Relaxed structures from a DFT study of CH3C(O)CHCCH2 adsorbed on Si-terminated IrSi(011) (axes b < a < c) precovered with 15.3 Si per nm²

They can include metastable forms and reference structures, such as a clean host or a free molecule. Learned potentials proposed many of the starting structures, and made any amorphous part.

A slab (C5H6Ir48OSi72), relaxed in rev-vdW-DF2 with the first 48 atoms held:
132
Lattice="13.176 0 0 -5.5698 11.9409 0 0 0 27.5" pbc="T T F"
Si 6.923 2.416 6
Si -0.296 2.818 6
Si 2.237 5.401 6
Si 8.194 5.803 6
Si -2.449 8.386 6
Si 3.507 8.788 6
Si 6.04 11.371 6
Si -1.179 11.774 6
Ir 0.398 0.6 6.788
Ir 4.62 2.107 6.788
Ir 8.888 3.585 6.788
Ir -0.066 5.092 6.788
Ir 4.201 6.571 6.788
Ir 8.423 8.078 6.788
Ir -0.485 9.556 6.788
Ir 3.737 11.063 6.788
Ir 6.696 0.194 7.05
Ir 10.963 1.672 7.05
Ir 2.009 3.179 7.05
Ir 6.277 4.657 7.05
Ir -2.677 6.164 7.05
Ir 1.59 7.643 7.05
Ir 5.812 9.15 7.05
Ir -3.096 10.628 7.05
Si 2.703 0.961 7.837
Si 8.66 1.364 7.837
Si 11.193 3.947 7.837
Si 3.973 4.349 7.837
Si 6.506 6.932 7.837
Si -0.713 7.334 7.837
Si 1.82 9.917 7.837
Si 7.777 10.319 7.837
Si 12.434 0.724 8.916
Si 5.215 1.126 8.916
Si 7.747 3.709 8.916
Si 0.528 4.111 8.916
Si 3.061 6.694 8.916
Si 9.018 7.096 8.916
Si -1.625 9.68 8.916
Si 4.331 10.082 8.916
Ir 10.131 0.415 9.704
Ir 1.222 1.894 9.704
Ir 5.444 3.401 9.704
Ir 9.712 4.879 9.704
Ir 0.758 6.386 9.704
Ir 5.025 7.864 9.704
Ir -3.929 9.371 9.704
Ir 0.339 10.849 9.704
Ir -1.372 2.979 9.921
Ir 3.317 0.024 10.012
Ir 7.526 1.508 9.987
Ir 2.829 4.51 9.979
Ir 7.109 5.976 10.033
Ir -1.824 7.477 9.994
Ir 2.445 8.955 10
Ir 6.646 10.454 9.982
Si 9.511 2.659 10.631
Si 3.476 2.33 10.695
Si 4.829 5.625 10.739
Si 7.278 8.271 10.749
Si 0.188 8.597 10.728
Si 2.602 11.238 10.739
Si -4.559 11.625 10.735
Si -1.119 5.214 10.817
Si 0.115 2.077 11.818
Si 6.031 2.468 11.848
Si 8.528 5.006 11.789
Si -3.346 8.373 11.82
Si -0.816 10.989 11.826
Si 5.14 11.305 11.787
Si 1.356 5.509 11.877
Si 3.94 7.99 11.859
Ir 10.989 1.705 12.471
Ir 6.69 0.23 12.634
Ir -2.646 6.163 12.569
Ir -3.116 10.663 12.619
Ir 4.054 1.249 12.723
Ir 1.996 3.246 12.721
Ir 8.341 2.654 12.764
Ir 3.671 5.732 12.822
Ir 7.881 7.185 12.811
Ir 1.649 7.742 12.788
Ir -1.085 8.698 12.753
Ir 5.854 9.207 12.787
Ir 3.215 10.231 12.838
Ir 6.321 4.681 12.87
Ir 7.41 11.737 12.86
Ir -0.515 4.37 13.232
Si 10.35 3.879 13.26
Si 9.107 0.501 13.622
Si 1.768 0.971 13.596
Si 4.359 3.502 13.596
Si 8.226 9.475 13.59
Si 0.837 9.993 13.562
Si -0.352 6.669 13.743
Si 5.603 6.897 13.688
Si 11.479 0.887 14.659
Si 8.114 3.969 14.781
Si 9.679 5.824 14.832
Si 1.054 3.537 14.932
Si 6.439 0.476 15.044
Si -2.876 10.372 15.03
Si 2.849 4.957 15.115
Si 4.976 8.89 15.094
Si 2.652 9.148 15.084
Si 6.546 10.59 15.07
Si 4.401 1.576 15.211
Si 1.788 7.015 15.178
Si 6.06 4.852 15.345
Si 8.018 7.419 15.321
Si -0.993 8.978 15.277
Si -1.471 4.814 15.522
Si 8.4 1.71 15.568
Si 2.406 0.606 15.787
Si 0.835 10.296 16.135
Si 8.421 9.551 16.179
Si 11.882 2.559 16.339
Si -0.336 6.872 16.262
Si 5.907 7.003 16.31
Si 4.375 3.655 16.373
C 0.592 2.645 16.601
C 1.314 1.356 17.116
H 0.591 0.616 17.505
C 0.435 3.562 17.803
H 1.954 1.635 17.971
O 11.513 2.53 18.013
H 1.24 4.216 18.151
C -0.695 3.375 18.538
H -1.97 4.655 19.669
C -1.072 4.033 19.814
H -0.254 4.665 20.183
H -1.319 3.279 20.577

A slab (C5H6Ir48OSi72), relaxed in rev-vdW-DF2 with the first 48 atoms held:
132
Lattice="13.176 0 0 -5.5698 11.9409 0 0 0 27.5" pbc="T T F"
Si 6.923 2.416 6
Si -0.296 2.818 6
Si 2.237 5.401 6
Si 8.194 5.803 6
Si -2.449 8.386 6
Si 3.507 8.788 6
Si 6.04 11.371 6
Si -1.179 11.774 6
Ir 0.398 0.6 6.788
Ir 4.62 2.107 6.788
Ir 8.888 3.585 6.788
Ir -0.066 5.092 6.788
Ir 4.201 6.571 6.788
Ir 8.423 8.078 6.788
Ir -0.485 9.556 6.788
Ir 3.737 11.063 6.788
Ir 6.696 0.194 7.05
Ir 10.963 1.672 7.05
Ir 2.009 3.179 7.05
Ir 6.277 4.657 7.05
Ir -2.677 6.164 7.05
Ir 1.59 7.643 7.05
Ir 5.812 9.15 7.05
Ir -3.096 10.628 7.05
Si 2.703 0.961 7.837
Si 8.66 1.364 7.837
Si 11.193 3.947 7.837
Si 3.973 4.349 7.837
Si 6.506 6.932 7.837
Si -0.713 7.334 7.837
Si 1.82 9.917 7.837
Si 7.777 10.319 7.837
Si 12.434 0.724 8.916
Si 5.215 1.126 8.916
Si 7.747 3.709 8.916
Si 0.528 4.111 8.916
Si 3.061 6.694 8.916
Si 9.018 7.096 8.916
Si -1.625 9.68 8.916
Si 4.331 10.082 8.916
Ir 10.131 0.415 9.704
Ir 1.222 1.894 9.704
Ir 5.444 3.401 9.704
Ir 9.712 4.879 9.704
Ir 0.758 6.386 9.704
Ir 5.025 7.864 9.704
Ir -3.929 9.371 9.704
Ir 0.339 10.849 9.704
Ir -1.37 2.982 9.908
Ir 3.314 0.017 10.018
Ir 7.524 1.506 9.983
Ir 2.815 4.508 10.021
Ir 7.119 5.969 10.03
Ir -1.834 7.465 10.014
Ir 2.43 8.945 9.977
Ir 6.647 10.455 9.959
Si 9.509 2.679 10.645
Si 3.465 2.327 10.695
Si 4.852 5.618 10.709
Si 7.307 8.262 10.718
Si 0.175 8.596 10.715
Si 2.608 11.225 10.725
Si -4.544 11.611 10.715
Si -1.153 5.208 10.866
Si 0.122 2.093 11.798
Si 6.012 2.456 11.834
Si 8.557 4.974 11.819
Si 3.886 7.96 11.813
Si -3.355 8.34 11.849
Si -0.843 10.973 11.824
Si 5.151 11.299 11.777
Si 1.305 5.486 11.877
Ir 10.982 1.683 12.389
Ir 6.668 0.201 12.617
Ir 5.812 9.143 12.612
Ir 4.017 1.245 12.713
Ir 8.297 2.668 12.744
Ir 3.632 5.72 12.74
Ir -2.69 6.118 12.656
Ir -1.091 8.691 12.744
Ir -3.115 10.631 12.677
Ir 7.853 7.173 12.794
Ir 1.638 7.74 12.756
Ir 3.224 10.236 12.838
Ir 7.423 11.658 12.782
Ir 1.96 3.306 12.941
Ir 6.284 4.697 12.859
Ir -0.557 4.403 13.294
Si 9.106 0.524 13.506
Si 1.762 0.904 13.648
Si 4.378 3.479 13.581
Si 10.355 3.715 13.6
Si 5.548 6.929 13.642
Si 8.163 9.459 13.605
Si 0.854 9.961 13.551
Si -0.374 6.695 13.762
Si 12.012 1.162 14.557
Si 7.881 4.141 14.711
Si 0.472 2.867 14.865
Si 2.648 4.712 14.877
Si 9.614 5.847 14.909
Si 4.991 9.159 14.892
Si 6.413 0.366 15.024
Si 1.814 6.903 15.077
Si 2.654 9.072 15.084
Si -2.894 10.38 15.094
Si 4.434 1.547 15.176
Si -0.97 9.052 15.239
Si 6.647 10.796 15.209
Si 8.165 1.845 15.337
Si 7.953 7.45 15.312
Si 5.847 5.011 15.391
Si -1.399 5.097 15.642
Si 10.373 2.426 15.718
Si 2.46 0.626 15.869
Si 5.764 7.216 16.209
Si 8.41 9.545 16.216
Si 0.883 10.252 16.181
Si 4.206 3.649 16.3
Si -0.23 7.056 16.261
C 0.687 2.674 16.753
O 10.632 3.104 17.209
C 1.602 1.564 17.286
C -1.406 4.045 17.317
C -0.198 3.213 17.619
H 1.018 0.884 17.928
H 2.405 1.991 17.914
H 10.532 5.587 18.243
C -1.77 4.959 18.48
H -0.154 2.882 18.67
H -0.928 5.61 18.752
H 11.148 4.33 19.348

A slab (C5H6Ir48OSi72), relaxed in rev-vdW-DF2 with the first 48 atoms held:
132
Lattice="13.176 0 0 -5.5698 11.9409 0 0 0 27.5" pbc="T T F"
Si 6.923 2.416 6
Si -0.296 2.818 6
Si 2.237 5.401 6
Si 8.194 5.803 6
Si -2.449 8.386 6
Si 3.507 8.788 6
Si 6.04 11.371 6
Si -1.179 11.774 6
Ir 0.398 0.6 6.788
Ir 4.62 2.107 6.788
Ir 8.888 3.585 6.788
Ir -0.066 5.092 6.788
Ir 4.201 6.571 6.788
Ir 8.423 8.078 6.788
Ir -0.485 9.556 6.788
Ir 3.737 11.063 6.788
Ir 6.696 0.194 7.05
Ir 10.963 1.672 7.05
Ir 2.009 3.179 7.05
Ir 6.277 4.657 7.05
Ir -2.677 6.164 7.05
Ir 1.59 7.643 7.05
Ir 5.812 9.15 7.05
Ir -3.096 10.628 7.05
Si 2.703 0.961 7.837
Si 8.66 1.364 7.837
Si 11.193 3.947 7.837
Si 3.973 4.349 7.837
Si 6.506 6.932 7.837
Si -0.713 7.334 7.837
Si 1.82 9.917 7.837
Si 7.777 10.319 7.837
Si 12.434 0.724 8.916
Si 5.215 1.126 8.916
Si 7.747 3.709 8.916
Si 0.528 4.111 8.916
Si 3.061 6.694 8.916
Si 9.018 7.096 8.916
Si -1.625 9.68 8.916
Si 4.331 10.082 8.916
Ir 10.131 0.415 9.704
Ir 1.222 1.894 9.704
Ir 5.444 3.401 9.704
Ir 9.712 4.879 9.704
Ir 0.758 6.386 9.704
Ir 5.025 7.864 9.704
Ir -3.929 9.371 9.704
Ir 0.339 10.849 9.704
Ir 11.789 2.96 9.917
Ir 2.832 4.497 9.939
Ir 6.649 10.455 9.944
Ir 7.524 1.5 9.975
Ir 7.103 5.955 10.014
Ir -1.842 7.498 9.996
Ir 2.417 8.933 9.966
Ir -2.257 11.937 10.002
Si -1.188 5.266 10.644
Si 3.507 2.307 10.674
Si 9.483 2.666 10.691
Si 4.827 5.603 10.73
Si 7.325 8.245 10.704
Si 0.175 8.59 10.732
Si 2.614 11.216 10.745
Si -4.541 11.594 10.716
Si 0.107 2.011 11.804
Si 8.501 4.947 11.815
Si 1.354 5.469 11.83
Si 3.831 7.966 11.803
Si -0.85 10.927 11.844
Si 5.139 11.318 11.787
Si 6.038 2.424 11.866
Si -3.399 8.382 11.88
Ir 10.958 1.667 12.459
Ir -2.722 6.133 12.543
Ir 5.826 9.145 12.507
Ir 6.712 0.157 12.628
Ir 2.039 3.233 12.589
Ir -0.583 4.223 12.612
Ir 4.062 1.173 12.684
Ir -3.142 10.627 12.693
Ir 6.242 4.666 12.849
Ir 3.647 5.756 12.757
Ir 7.829 7.165 12.849
Ir 1.608 7.677 12.809
Ir -1.109 8.637 12.755
Ir 7.415 11.716 12.754
Ir 8.365 2.711 12.856
Ir 3.223 10.181 12.872
Si 9.101 0.503 13.563
Si 1.763 0.982 13.629
Si 4.282 3.461 13.566
Si 10.443 3.851 13.57
Si -0.502 6.431 13.594
Si 5.536 6.97 13.635
Si 8.037 9.526 13.623
Si 0.82 9.906 13.591
Si 11.931 1.174 14.598
Si 9.341 5.955 14.701
Si 4.828 9.334 14.712
Si 7.789 4.104 14.774
Si 1.943 3.987 14.883
Si 1.673 6.445 14.99
Si 2.509 8.703 15.045
Si 6.486 0.275 15.082
Si 4.482 1.432 15.134
Si -2.99 10.335 15.111
Si 5.682 4.98 15.322
Si -1.123 8.851 15.264
Si 8.294 1.763 15.448
Si 7.75 7.521 15.404
Si 0.046 2.796 15.779
Si -1.859 4.29 15.82
Si 6.111 11.007 15.85
Si 2.476 0.597 15.863
Si -0.579 6.536 16.028
Si 4.02 3.546 16.079
Si 5.514 7.21 16.134
Si 8.144 9.68 16.093
Si 0.804 10.034 16.097
Si 10.457 2.134 16.365
O 5.289 11.498 17.242
C 0.328 1.67 17.315
C 1.764 1.273 17.523
C 11.063 0.922 17.772
H 2.41 2.134 17.776
C 12.544 1.025 18.019
H 1.872 0.514 18.318
H 12.873 0.313 18.796
H 9.182 0.79 18.845
C 10.241 1.009 19.049
H 10.317 2.015 19.485
H 10.61 0.276 19.785

A slab (Ir48Si72), relaxed in rev-vdW-DF2 with the first 48 atoms held:
120
Lattice="13.176 0 0 -5.5698 11.9409 0 0 0 27.5" pbc="T T F"
Si 6.923 2.416 6
Si -0.296 2.818 6
Si 2.237 5.401 6
Si 8.194 5.803 6
Si -2.449 8.386 6
Si 3.507 8.788 6
Si 6.04 11.371 6
Si -1.179 11.774 6
Ir 0.398 0.6 6.788
Ir 4.62 2.107 6.788
Ir 8.888 3.585 6.788
Ir -0.066 5.092 6.788
Ir 4.201 6.571 6.788
Ir 8.423 8.078 6.788
Ir -0.485 9.556 6.788
Ir 3.737 11.063 6.788
Ir 6.696 0.194 7.05
Ir 10.963 1.672 7.05
Ir 2.009 3.179 7.05
Ir 6.277 4.657 7.05
Ir -2.677 6.164 7.05
Ir 1.59 7.643 7.05
Ir 5.812 9.15 7.05
Ir -3.096 10.628 7.05
Si 2.703 0.961 7.837
Si 8.66 1.364 7.837
Si 11.193 3.947 7.837
Si 3.973 4.349 7.837
Si 6.506 6.932 7.837
Si -0.713 7.334 7.837
Si 1.82 9.917 7.837
Si 7.777 10.319 7.837
Si 12.434 0.724 8.916
Si 5.215 1.126 8.916
Si 7.747 3.709 8.916
Si 0.528 4.111 8.916
Si 3.061 6.694 8.916
Si 9.018 7.096 8.916
Si -1.625 9.68 8.916
Si 4.331 10.082 8.916
Ir 10.131 0.415 9.704
Ir 1.222 1.894 9.704
Ir 5.444 3.401 9.704
Ir 9.712 4.879 9.704
Ir 0.758 6.386 9.704
Ir 5.025 7.864 9.704
Ir -3.929 9.371 9.704
Ir 0.339 10.849 9.704
Ir -1.366 2.992 9.908
Ir 3.319 0.026 10.033
Ir 7.526 1.506 10.015
Ir 2.823 4.481 9.966
Ir 7.1 5.97 10.031
Ir -1.824 7.495 9.986
Ir 2.433 8.95 9.976
Ir 6.647 10.454 9.953
Si 9.522 2.662 10.639
Si 3.494 2.313 10.748
Si -1.144 5.25 10.725
Si 7.302 8.268 10.723
Si 0.182 8.604 10.742
Si -4.555 11.61 10.745
Si 4.808 5.618 10.76
Si 2.605 11.225 10.778
Si 0.151 2.092 11.792
Si 8.517 4.992 11.798
Si 1.367 5.511 11.847
Si 3.926 8.01 11.835
Si -3.339 8.397 11.827
Si 5.171 11.336 11.79
Si 6.029 2.455 11.867
Si -0.777 11.022 11.86
Ir 11.021 1.699 12.43
Ir -2.676 6.171 12.532
Ir 6.746 0.243 12.743
Ir 5.875 9.205 12.657
Ir -3.089 10.634 12.661
Ir 4.068 1.269 12.84
Ir 8.352 2.683 12.752
Ir 2.035 3.309 12.802
Ir 3.677 5.789 12.837
Ir 7.877 7.188 12.801
Ir 1.664 7.752 12.772
Ir -1.053 8.714 12.793
Ir -0.585 4.337 12.93
Ir 6.295 4.697 12.883
Ir 3.265 10.235 12.883
Ir 7.463 11.733 12.879
Si 10.331 3.863 13.389
Si 9.182 0.538 13.58
Si 1.75 1.007 13.617
Si 8.198 9.483 13.612
Si 0.878 9.982 13.611
Si 4.363 3.538 13.661
Si -0.399 6.588 13.662
Si 5.608 6.961 13.674
Si 11.959 1.326 14.645
Si 0.484 3.13 14.789
Si 7.973 4.062 14.762
Si 9.643 5.833 14.803
Si 5.004 9.148 14.921
Si 1.872 6.706 14.989
Si -2.764 10.166 15.022
Si 2.451 4.403 15.076
Si 2.655 8.916 15.068
Si 6.719 0.411 15.191
Si 6.667 10.819 15.176
Si 4.722 1.563 15.26
Si 7.99 7.444 15.32
Si -0.875 8.84 15.348
Si 5.92 4.969 15.383
Si 8.627 1.824 15.521
Si 2.773 0.452 15.629
Si -1.599 4.481 15.565
Si -0.284 6.609 16.113
Si 5.816 7.171 16.223
Si 8.458 9.552 16.18
Si 0.955 10.159 16.17
Si 4.29 3.612 16.34
Si 10.814 2.293 16.556
